{"compound": "F diffusion in bulk Rh", "method": "RPBE+D4", "remark": "the same calculation in r2SCAN missed its lab check", "activation energy for migration of the F–vacancy pair on Rh sites [eV]": 1.86, "migration barrier of interstitial F [eV]": 0.79}
{"compound": "F diffusion along the coincidence interface of Rh(111) with N-terminated WC-type TaN(0001)", "system": "commensurate 16:13 interface supercell, rotated 13.9°, TaN strained 1.5%/1.5%", "method": "PBEsol", "remark": "the same calculation in r2SCAN missed its lab check; an idealized interface", "migration energy of the substitutional fluorine–rhodium vacancy complex along [-101] [eV]": 2.39, "migration energy of the substitutional fluorine–rhodium vacancy complex along [1-21] [eV]": 2.39}